Computed values

Calculations on Mg3MnBr8 in R-3m with r2SCAN+U+rVV10 yield an electron effective mass m_n* (density of states) of 5.6 m_0, a 300 K effective density of conduction-band states N_C of 3.3e+20 per cm³, an energy difference from the first conduction band to the next with the same spin of 0.01 eV, a hole effective mass of 1.6 m_0, a m_h* (DOS) of 2.5 m_0 and an effective density of states for holes at room temperature of 9.7e+19 per cm³.
With DFT (r2SCAN), we obtain for Hf6Ga2B in P-62m a distance between the nearest hafnium and boron atoms of 2.47 Å and a distance between the nearest hafnium and gallium atoms of 2.86 Å.
Calculations on Ra4VN4 in P-1 with r2SCAN+rVV10 yield a zz component of the V electric-field-gradient tensor in its principal axis system of -1.52 ×10²¹ V/m², a V-site field-gradient asymmetry parameter of 0.38, a V quadrupolar coupling constant C_Q (absolute value) of 1.91 MHz and a maximum vanadium nuclear quadrupole resonance (NQR) frequency of 0.404 MHz.
Calculations on AlNbCl8 in Cmcm with r2SCAN+rVV10 yield a mean atoms-in-molecules (AIM) charge on Al of 2.46 e, a mean atoms-in-molecules (AIM) charge on Nb of 2.40 e and a mean atoms-in-molecules (AIM) charge on Cl of -0.61 e.